Q: What does r²SCAN give for Ti₅FeRh₆ (space group Immm)?
A: The plasma energy ħω_p is 3.23 eV, the Fermi velocity v_F (rms) is 3.12 ×10⁵ m/s, the bulk resistivity × electron mean free path is 16.7 ×10⁻¹⁶ Ω m², the minimum plasma energy ħω_p is 2.65 eV, the ω_p,max is 3.90 eV and the ρλ along the most favorable axis is 11.0 ×10⁻¹⁶ Ω m².

Task: estimate the r2SCAN+U result for CoCr(PO₄)₂ (space group P2₁/m).
Answer: number of electrons in occupied 2p states per O atom 5.0 and band center ε_2p − E_VBM of occupied O states -3.72 eV